First-principles data

According to vdW-DF2, clean Si-Co-Si trilayer-terminated CoSi$_2$(111) with adsorbed RuO$_4$ (coverage 0.91 per nm², intact) (remark: may include a relaxation of the slab itself; partly dissociated, with a bond stretched by over 18%; at best metastable, as a reacted form is lower in r2SCAN+rVV10; a bond of the surface opens) has a minimum O-Si distance between adsorbate O and surface Si of 1.62 Å. According to PBEsol ΔSCF on r2SCAN+rVV10 geometries, a C atom (bonded to H and 2 N; C-N 1.33 to 1.35 Å) of intact adsorbed 1,2,4-triazole on clean Co(0001) (coverage 1.19 per nm²) (remark: not checked against measurements) has a core-level C 1s binding-energy shift (relative to C bonded to H and 2 N in gaseous triazole, 1.32 and 1.36 Å from its heavy neighbours, after adding the adsorbate-free surface's work function) of -1.28 eV. According to DFT-HSE06, germanium dangling bond with two Ge neighbors and one O neighbor, near the interface between Ge(001) and HfO$_2$ (0.4 Å into the Ge from interface 2, the lower (001) face of Ge against HfO2, total charge 0, reaction: Ge• + H2O → Ge-OH + H) (remark: one path at one site in one model; the released atom ends up bonded, not free; may include a change elsewhere in the stack; more than one step, with one saddle converged; not checked against measurements) has an apparent reaction barrier measured from the isolated neutral dangling bond and gaseous H$_2$O of 0.90 eV. At the r2SCAN+rVV10 level, the band of the antisymmetric Ir-O stretch of O bonded to three Ir (2 modes per cell) at the reacting site after the step OH* → O* + H* (earlier: OH is adsorbed alone) on clean Ir(111) (1.0 nm² cell) (remark: such values missed their lab check in r2SCAN+rVV10; the product may have lower forms) shows a harmonic frequency ω of the band's lowest-frequency mode of 372 cm⁻¹ and a harmonic frequency ω of the band's highest-frequency mode of 382 cm⁻¹. At the RPBE//r2SCAN+rVV10 level, the reaction O(g) → O(surface) on O adsorbed on clean Ag(111), coverage 27.8 nm⁻² (0.86 nm² cell) (remark: r2SCAN+rVV10 missed its lab check; a rebuilt layer, which a real surface needn't reach; the slab may be too thin) shows a mean energy of reaction for building up this coverage from zero of -2.84 eV. According to HISS, O_i point defect near the interface of a-HfO$_2$ on a-InGa$_3$Zn$_2$O$_8$ (0.1 Å into the amorphous HfO2 from interface 2, bonded to 1 In + 2 O at charge +2, bonded to 2 Ga + 1 In + 1 Zn at charge -2) (remark: one site in one model; the glass itself may hold the carrier; the defect moves or rebonds away from this site; its depth differs with its charge; the same calculation in HSE06 missed its lab check) has a thermodynamic transition level ε(+2/+1) relative to the valence band maximum of amorphous InGa$_3$Zn$_2$O$_8$ of 0.98 eV. At the r2SCAN+rVV10 level, a C atom (bonded to 3 H and Al; C-Al 1.99 Å) of intact adsorbed AlMe3 on pristine ($\bar{1}$11) facet of m-HfO$_2$ (coverage 0.76 per nm²) shows an interatomic distance between bonded C and H atoms of 1.10 Å and a vertical distance above the highest heavy atom of the adsorbate-free surface of 1.8 Å. At the DFT-r2SCAN level, an excess chlorine atom in a-TaC (in one cell, at the most stable site, with nearby atoms Ta 2.44, Ta 2.56, Ta 2.64, C 2.69 Å away, without zero-point energy) (remark: not checked against measurements; a site's energy may be too low, if the glass itself settled; a most stable site has a host atom moved to another place, and a lower one may have been missed; a learned potential made the glass) shows a solution energy per atom at the most stable site relative to Cl$_2$ gas of 0.30 eV. At the RPBE on r2SCAN geometries level, an Ir atom occupying a Zr lattice site (Ir$_{Zr}$) in ZrN (Fm$\bar{3}$m) (remark: not checked against measurements) shows a solution energy of Ir relative to bulk Ir and bulk Zr of 5.22 eV. According to DFT-r2SCAN, a Zn atom (bonded to 6 O; 3.70 Å from the defect) at an O vacancy holding one H (charge -1; as H on metal; the missing O was bonded to 1 In and 3 Zn; nearest metals Zn at 2.2 Å, Zn at 2.2 Å, Zn at 2.2 Å, In at 2.3 Å and Zn at 2.7 Å) in amorphous In-Zn oxide (In:Zn = 1:1) (remark: such values missed their lab check; a learned potential made the glass; it may ionize in a larger cell; metals trap two of the electrons, and in HSE06 such forms are almost never as stable as charge +1) has a C_Q(⁶⁷Zn) of 9.4 MHz and an electric-field-gradient (EFG) asymmetry η of 0.54. According to DFT-HSE06, Ga-on-Si substitution near the SiO$_2$/polar Al$_{0.25}$Ga$_{0.75}$N interfaces (2.3 Å into the amorphous SiO2 from interface 1, the metal face, (0001), of Al0.25Ga0.75N against SiO2, at a site bonded to 4 O) (remark: one site in one model; shallow levels aren't counted) has an energetically favoured charge state with E$_F$ at the top of the Al$_{0.25}$Ga$_{0.75}$N valence band of 1 e and a stable charge state at the CBM of Al$_{0.25}$Ga$_{0.75}$N of -1 e. According to ωB97X-D3(BJ), gaseous In(PH2) has a μ of 2.01 D. According to RPBE at r2SCAN's lattice, Fe on Ga's site next to Si on Ga's site in wurtzite GaN (P63mc) (charge 0, C1 symmetry, local vibrational mode: the 2nd highest of 8, mainly a stretch of N-Si) (remark: may lie within the host's longitudinal optical band) has a harmonic wavenumber of 765 cm⁻¹. At the rev-vdW-DF2 level, an AbC AbC-stacked parallel MgCl$_2$-on-PtSe$_2$ heterobilayer (sites lettered from the bottom, anions in capitals, strained to a common lattice) (remark: not checked against measurements) shows a change in electrostatic potential from the bottom vacuum to the top vacuum of 227.6 mV, an ω$_{shear}$ (rigid layers) of 17.4 cm⁻¹ and an interlayer breathing frequency ω$_{LB}$ in the rigid-layer model of 32.6 cm⁻¹. At the DFT-r2SCAN level, anatase TiO$_2$ (I41/amd) containing 9.1×10²⁰ cm⁻³ substitutional F on O sites (1.56% site fraction) (periodic array of neutral dopants, at the undoped r2SCAN lattice) (remark: not checked against measurements) shows a shift of the Fermi level relative to the conduction band edge due to spin-orbit coupling (rigid-band undoped host, same electron count) of 0.000 eV. According to r2SCAN+rVV10, planar-constrained hexagonal h-AlN with 4.17% of the cations replaced by In and 4.17% by Y (stress-free, one quasi-random Al44In2Y2N48 cell) has a N effective coordination number of 4.5 and a mean bond length around N of 1.961 Å. At the PBEsol ΔSCF on HSE06 geometries level, an O atom (bonded to 3 Hf at 2.03 to 2.17 Å; 5.2 Å from the defect's centre; 1.1 Å into the amorphous HfO2 from the SiO2/HfO2 interface nearest the channel's upper face) at an O vacancy (charge 0; 0.1 Å into the amorphous SiO2 from the SiO2/HfO2 interface nearest the channel's upper face) in a stack of HfO2/SiO2 on Si(001) (remark: atoms' shifts narrowly missed their lab check; one small model of the interface; a final state kept from drawing electrons into an empty level; includes this model's interface dipole) shows an O 1s core-electron binding energy (CEBE) minus its mean inside the amorphous SiO$_2$ on the channel's top face without the defect of -1.49 eV, an initial-state part of the O 1s shift relative to the mean line inside the amorphous SiO$_2$ on the channel's upper face without the defect of -0.29 eV and a final-state (screening) part of the O 1s shift relative to the mean line inside the amorphous SiO$_2$ on the channel's upper face without the defect of -1.20 eV. At the DFT-PBEsol level, the band of the Si-O stretch of O bonded to Mo and Si (one mode per cell) at the reacting site after the step MoO2Cl2 → MoO2Cl* + Cl* on pristine Si(100) in the p(2×2) asymmetric-dimer structure (1.2 nm² cell) (remark: the product may have lower forms) shows a harmonic wavenumber of 748 cm⁻¹. At the DFT-PBEsol level, the band of the O-C stretch of CH3 bonded to O (the 3rd highest in wavenumber of 3 such; one mode per cell) at the reacting site before the step O-Hf(OMe)3* + H2O → O-Hf(OH)(OMe)2* + MeOH (earlier: Hf(OMe)4 monomer binds at O-H and loses OMe as MeOH) on α-cristobalite SiO2(101) with 4.9 single silanols per nm² (1.6 nm² cell) (remark: such values missed their lab check in r2SCAN+rVV10) shows a harmonic wavenumber of 1067 cm⁻¹. According to r2SCAN+rVV10//rev-vdW-DF2, the reaction AlH$_3$Cl* + Cu* → AlH$_2$Cl* + CuH* on Al/Cu-terminated θ-CuAl$_2$(101) (remark: this method puts whole depositions too far uphill) has a reaction energy for separately adsorbed reactants and products of -0.25 eV. At the PBE0-D3(BJ)//ωB97X-D3(BJ) level, the homogeneous gas-phase protolytic reaction between Ta(CH$_3$)$_3$Cl$_2$ and HI producing Ta(CH$_3$)$_3$ClI and HCl (remark: the same calculation in ωB97M-V missed its lab check on activation energies) shows an activation enthalpy ΔH‡ at 298 K for the singlet pathway from isolated reactants of 48.3 kJ mol⁻¹. At the DFT-HSE06 level, O_i point defect near the interface of a-SiO$_2$ on a-InGaZnO$_4$ (5.1 Å into the amorphous InGaZnO4 from interface 1, bonded to 1 O at charge +2, bonded to 1 Ga + 1 In + 1 Zn at charge 0) (remark: one site in one model; a metastable level; the glass itself may hold the carrier; includes a wider rearrangement of the stack; not converged with the cell's size; its depth differs with its charge; this method missed its lab check; includes rebonding) shows a vertical CTL (+1 → +2) referenced to the VBM of a-InGaZnO$_4$ of 0.01 eV, an E$_{relax}$ after vertical transition (+1 → +2) of 1.88 eV and a mass-weighted distortion ΔQ (+2/+1) of 10.2 amu^½ Å. At the B2GP-PLYP-D3(BJ)//ωB97X-D3(BJ) level, the gas-phase dissociative ionization e⁻ + SbMe2(NiPr2) → SbMe(NiPr2) + CH3⁺ + 2 e⁻ (remark: not checked against measurements) shows a thermochemical threshold E$_{th}$(0 K) of 12.17 eV. At the HSE06 + one-dimensional multiphonon theory level, P on Si's site next to a vacancy of Si in 4H-SiC (P63mc) (on the hexagonal site of Si and the quasi-cubic site of Si, net spin 3 μB at charge 0 and 2 μB at charge -1, in a metastable form at charge -1) (remark: the spin is unsure; from an extrapolated curve; other routes probably dominate; such values missed their lab check badly, and real capture can be far faster) shows a direct multiphonon-emission cross section for conduction-band electron capture at room temperature, q = 0 of 4.8e-21 cm², a direct multiphonon-emission cross section for conduction-band electron capture at 150 K, q = 0 of 4.3e-21 cm², a direct multiphonon-emission cross section for conduction-band electron capture at 450 K, q = 0 of 8.3e-21 cm², a direct multiphonon rate coefficient for electron capture at room temperature into the defect with initial charge q = 0 of 9.4e-14 cm³/s and an apparent activation energy for thermally activated electron capture, from σ$_n$(T) near 300 K, capture at charge 0 of 0.02 eV. At the HSE06 on r2SCAN geometries level, a Zn atom (bonded to 4 O; 3.97 Å from the defect) at an O vacancy (charge 0; the missing O was bonded to 1 In and 2 Zn; nearest metals Zn at 1.6 Å, Zn at 1.7 Å, In at 1.8 Å, Zn at 2.8 Å and In at 3.0 Å) in amorphous InGaZnO_x (In/Ga/Zn molar ratio 1/1/4) (remark: such values missed their lab check; a learned potential made the glass; the sign means little, as η is near 1) shows a C_Q(⁶⁷Zn) of -12.9 MHz. At the r2SCAN on HSE06 geometries level, the Zr-vacancy pair (Zr$_{Al}$–V$_{Al}$) in wurtzite AlN (P6$_3$mc) (charge +1, spin 3/2, about Cs symmetry, nucleus: Al with 4 N at 1.88 to 1.89 Å, 1.89 Å from the atom with the most spin, mean of 2 alike) (remark: the ground state is unsure) shows a ²⁷Al quadrupolar coupling constant of 3.82 MHz and an integrated spin magnetization in the atom's Voronoi volume of 0.001 electrons. According to DFT-HSE06, F on O's site next to Ti on Zr's site in monoclinic ZrO2 (P21/c) (charge -1, spin 1, on the O site with 3 Zr at a mean 2.09 Å, about C1 symmetry, nucleus: O with 3 Zr at 2.12 to 2.20 Å and 1 Ti at 2.24 Å, 2.24 Å from the atom with the most spin) has a p-projected spin magnetization within the atom's PAW sphere of 0.002 electrons. At the r2SCAN on HSE06 geometries level, an Ir atom occupying an In lattice site (Ir$_{In}$) in bixbyite In$_2$O$_3$ (charge +1, spin 1/2, on the In site with 6 O at a mean 2.18 Å, about Ci symmetry, nucleus: Ir with 6 O at 2.00 to 2.06 Å, part of the defect and with the most spin) (remark: transition-metal guests' couplings missed their lab check; the orbital term is left out, and may be large; the isotropic part lacks core polarization; in a test radical the isotropic part was over 25% off the all-electron value) shows an anisotropic ¹⁹³Ir hyperfine constant b (A∥ = a + 2b) of -20.0 MHz. At the DFT-r2SCAN level, a free-standing (110) nanofilm (thickness 2.39 nm) of ScAl (Pm$\bar{3}$m) (10 atomic layers, 300 K, current along [001]) (remark: not checked against measurements) shows a width-normalised ballistic conductance for a chemical potential shift of -0.2 eV of 11.7 G₀/nm, a width-normalised ballistic conductance for a chemical potential shift of -0.1 eV of 11.1 G₀/nm, a width-normalised ballistic conductance for a chemical potential shift of +0.1 eV of 12.1 G₀/nm and a width-normalised ballistic conductance for a chemical potential shift of +0.2 eV of 12.3 G₀/nm. At the harmonic transition-state theory on rev-vdW-DF2 level, the reaction SiH2I2* → SiH2I* + I* on Si-terminated TaSi2(10-12) precovered with 7.9 CH3O per nm² (1.53 nm² cell) (remark: this method missed its lab check on clean surfaces' barriers; the layer has a lower arrangement that the search missed; the surface itself rearranges; counts from the reactant's rearranged layer; the top may be too high, as its layer is in a higher form than the reactant's; the search may have missed a lower arrangement of the layer; may include a further rebuilding of the surface; the barrier may be far too high, as the top wasn't joined to the reactant; no saddle, as the path falls straight to the products; further bonds break past the saddle) shows a log10 of the reactive uptake coefficient at 300 °C, excluding site blocking by the layer of -12.7. According to DFT-PBEsol, a kink in the close-packed A ledge with a square microfacet on the (111) surface plane of Rh (Fm$\bar{3}$m) (unreconstructed, from the vicinal (659) surface with kinks 9.3 Å apart and terraces 8.8 Å wide) has a kink relaxation energy (unrelaxed minus relaxed) of 57 meV and a number of missing neighbors within 3.20 Å per kink, in excess of those of the straight step of 1. According to HSE06 on r2SCAN+rVV10 geometries, yttrium and molybdenum co-doped o-HfO$_2$ (Pbcn), dopant contents 6.25% Y and 3.12% Mo of cation sites (stress-free, one quasi-random Hf29Y2MoO64 cell) (remark: not checked against measurements) has an energy relative to the polar orthorhombic Pca2_1 phase of -5.3 meV per formula unit.